Task: estimate the r2SCAN+rVV10 result for a rutile-type TiO$_{2}$–SiO$_{2}$ superlattice with (101) interfaces (1 and 1 cation planes in turn, stress-free, space group P21, the ideal rutile cell's axes) (remark: not checked against measurements; undoped rutile TiO2 comes out much too soft).
Answer: mean polar displacement of Ti along a 0.000 Å, mean polar displacement of Ti along b 0.082 Å and mean polar displacement of Ti along c 0.000 Å

Task: estimate the DFT (PBEsol) result for a perovskite cell of 4 SrTiO$_{3}$ units with 1 of its titanium atoms replaced by zirconium ((001) film at -1% biaxial strain, space group P1, pseudocubic axes a ≤ b) (remark: not checked against measurements; for one orientation of the dopants; its symmetry isn't settled; omits the quantum motion that keeps real SrTiO3 non-polar; includes local shifts around the defects).
Answer: mean polar displacement of Ti along a 0.028 Å, mean polar displacement of Ti along b 0.026 Å and mean polar displacement of Ti along c 0.096 Å

Q: What does DFT (LDA) give for a perovskite cell of 4 SrTiO$_{3}$ units with 1 of its titanium atoms replaced by hafnium ((110) film clamped to the lattice of SrRuO3, space group P1, pseudocubic axes a ≤ b) (remark: not checked against measurements; for one orientation of the dopants; omits the quantum motion that keeps real SrTiO3 non-polar; includes local shifts around the defects)?
A: The mean polar displacement of Ti along a is 0.034 Å, the mean polar displacement of Ti along b is 0.029 Å and the mean polar displacement of Ti along c is 0.033 Å.

Task: estimate the r2SCAN+rVV10 result for rutile TiO2 with 1 Ga for Ti and 1 Cl for O in 8 formula units (lowest arrangement found, stress-free, space group Cm, the ideal rutile cell's axes a ≤ b) (remark: not checked against measurements; undoped rutile TiO2 comes out much too soft; includes local shifts around the defects).
Answer: mean polar displacement of Ti along a 0.084 Å, mean polar displacement of Ti along b 0.084 Å and mean polar displacement of Ti along c 0.057 Å

Q: What does DFT (PBEsol) give for SrTiO$_{3}$ in the perovskite structure with 1 H_i and 1 Ti-site Ga per 8 f.u. (lowest arrangement found, stress-free, space group P1, pseudocubic axes a ≤ b ≤ c) (remark: not checked against measurements; functionals disagree on whether it's polar; omits the quantum motion that keeps real SrTiO3 non-polar; includes local shifts around the defects)?
A: The mean polar displacement of Ti along a is 0.016 Å, the mean polar displacement of Ti along b is 0.090 Å and the mean polar displacement of Ti along c is 0.023 Å.

Task: estimate the DFT (LDA) result for TiO$_{2}$ in the rutile structure with Al on 1 of the Ti sites and H on 1 of the interstitial sites in 8 formula units (lowest arrangement found, (001) film at +2% biaxial strain, space group P1, the ideal rutile cell's axes a ≤ b) (remark: not checked against measurements; undoped rutile TiO2 comes out much too soft; includes local shifts around the defects).
Answer: mean polar displacement of Ti along a 0.051 Å, mean polar displacement of Ti along b 0.004 Å, mean polar displacement of Ti along c 0.050 Å and ionic polarization from formal charges 12.1 μC/cm²

Q: What does r2SCAN+rVV10 give for a perovskite cell of 4 SrTiO$_{3}$ units with 1 of its titanium atoms replaced by hafnium ((001) film at -1% biaxial strain, space group P4, pseudocubic axes a ≤ b) (remark: not checked against measurements; functionals give different space groups; for one orientation of the dopants; omits the quantum motion that keeps real SrTiO3 non-polar; includes local shifts around the defects)?
A: The mean polar displacement of Ti along a is 0.000 Å, the mean polar displacement of Ti along b is 0.000 Å and the mean polar displacement of Ti along c is 0.086 Å.

Q: What does r2SCAN+rVV10 give for rutile TiO$_{2}$ with 1 Ti replaced by Y and 1 O by F in a supercell of 8 formula units (lowest arrangement found, stress-free, space group Cm, the ideal rutile cell's axes a ≤ b) (remark: not checked against measurements; undoped rutile TiO2 comes out much too soft; includes local shifts around the defects)?
A: The mean polar displacement of Ti along a is 0.050 Å, the mean polar displacement of Ti along b is 0.050 Å, the mean polar displacement of Ti along c is 0.004 Å and the ionic polarization from formal charges is 12.7 μC/cm².

Task: estimate the r2SCAN+rVV10 result for the rutile modification of TiO$_{2}$ ((110) film clamped to the lattice of SnO2, space group Ima2, the ideal rutile cell's axes a ≤ b) (remark: not checked against measurements; undoped rutile TiO2 comes out much too soft).
Answer: mean polar displacement of Ti along a 0.000 Å, mean polar displacement of Ti along b 0.000 Å and mean polar displacement of Ti along c 0.272 Å

Task: estimate the DFT (PBEsol) result for a superlattice of alternating (110) layers of perovskite SrTiO$_{3}$ and BaTiO$_{3}$ (3 and 1 cation planes in turn, stress-free, space group Pm, pseudocubic axes a ≤ b) (remark: not checked against measurements; functionals disagree on how polar it is; its symmetry isn't settled; omits the quantum motion that keeps real SrTiO3 non-polar).
Answer: mean polar displacement of Ti along a 0.071 Å, mean polar displacement of Ti along b 0.071 Å and mean polar displacement of Ti along c 0.048 Å

Q: What does DFT (PBEsol) give for rutile TiO$_{2}$ with 1 Ti replaced by Al and 1 O by Cl in a supercell of 8 formula units (lowest arrangement found, stress-free, space group Cm, the ideal rutile cell's axes a ≤ b) (remark: not checked against measurements; undoped rutile TiO2 comes out much too soft; includes local shifts around the defects)?
A: The mean polar displacement of Ti along a is 0.091 Å, the mean polar displacement of Ti along b is 0.091 Å and the mean polar displacement of Ti along c is 0.056 Å.

Task: estimate the r2SCAN+rVV10 result for the rutile modification of TiO$_{2}$ ((100) film strained 50% of the way to the lattice of RuO2, space group Pnn2, the ideal rutile cell's axes) (remark: not checked against measurements; functionals disagree on how polar it is; undoped rutile TiO2 comes out much too soft).
Answer: mean polar displacement of Ti along a 0.000 Å, mean polar displacement of Ti along b 0.000 Å and mean polar displacement of Ti along c 0.072 Å

Task: estimate the DFT (LDA) result for Hf-alloyed RP Sr$_{3}$Ti$_{2}$O$_{7}$ (1 Ti → Hf per 2 f.u.) (stress-free, space group C2, the ideal Ruddlesden-Popper cell's axes a ≤ b) (remark: not checked against measurements; its symmetry isn't settled; includes local shifts around the defects).
Answer: mean polar displacement of Ti along a 0.000 Å, mean polar displacement of Ti along b 0.000 Å and mean polar displacement of Ti along c 0.008 Å

Q: What does DFT (PBEsol) give for perovskite-phase SrTiO$_{3}$ ((110) film clamped to the lattice of LaNiO3, space group Imm2, pseudocubic axes a ≤ b) (remark: not checked against measurements; functionals disagree on whether it's polar; omits the quantum motion that keeps real SrTiO3 non-polar)?
A: The mean polar displacement of Ti along a is 0.037 Å, the mean polar displacement of Ti along b is 0.037 Å and the mean polar displacement of Ti along c is 0.000 Å.

Task: estimate the r2SCAN+rVV10 result for a SrTiO$_{3}$-based perovskite alloy with 1 Mg on the Ti sublattice and 2 La on the Sr sublattice per 4 formula units (lowest arrangement found, stress-free, space group P1, pseudocubic axes a ≤ b ≤ c) (remark: not checked against measurements; omits the quantum motion that keeps real SrTiO3 non-polar; includes local shifts around the defects).
Answer: mean polar displacement of Ti along a 0.047 Å, mean polar displacement of Ti along b 0.022 Å and mean polar displacement of Ti along c 0.010 Å

Task: estimate the DFT (PBEsol) result for a superlattice of alternating (110) layers of perovskite SrTiO$_{3}$ and BaZrO$_{3}$ (2 and 2 cation planes in turn, stress-free, space group P2, pseudocubic axes a ≤ b) (remark: not checked against measurements; omits the quantum motion that keeps real SrTiO3 non-polar).
Answer: mean polar displacement of Ti along a 0.000 Å, mean polar displacement of Ti along b 0.000 Å and mean polar displacement of Ti along c 0.195 Å

Q: What does DFT (LDA) give for a rutile cell of 8 TiO$_{2}$ formula units with 2 Ti replaced with La and 1 O atom removed (lowest arrangement found, stress-free, space group P1, the ideal rutile cell's axes a ≤ b) (remark: not checked against measurements; the rutile cell is probably only metastable; the rutile cell is partly reconstructed; undoped rutile TiO2 comes out much too soft; includes local shifts around the defects)?
A: The mean polar displacement of Ti along a is 0.033 Å, the mean polar displacement of Ti along b is 0.023 Å, the mean polar displacement of Ti along c is 0.047 Å and the ionic polarization from formal charges is 7.9 μC/cm².

Q: What does DFT (LDA) give for a perovskite cell of 4 SrTiO$_{3}$ units with 1 of its titanium atoms replaced by cerium (stress-free, space group P1, pseudocubic axes a ≤ b ≤ c) (remark: not checked against measurements; omits the quantum motion that keeps real SrTiO3 non-polar; includes local shifts around the defects)?
A: The mean polar displacement of Ti along a is 0.074 Å, the mean polar displacement of Ti along b is 0.067 Å and the mean polar displacement of Ti along c is 0.148 Å.

Task: estimate the DFT (PBEsol) result for rutile TiO2 with 1 Al for Ti and 1 F for O in 8 formula units (lowest arrangement found, (001) film at -2% biaxial strain, space group Cm, the ideal rutile cell's axes a ≤ b) (remark: not checked against measurements; undoped rutile TiO2 comes out much too soft; includes local shifts around the defects).
Answer: mean polar displacement of Ti along a 0.010 Å, mean polar displacement of Ti along b 0.010 Å, mean polar displacement of Ti along c 0.054 Å and ionic polarization from formal charges 9.3 μC/cm²